[rev-vdW-DF2] InCoSb (No. 216), point defect In(Co)^0, 24-atom cell: DOS within ~0.4 eV of EF = 0.466 states/eV per atom
[PET-OMat-S (machine-learned potential)] Tl5BiSe4 (No. 12): E_f = -0.39 eV per atom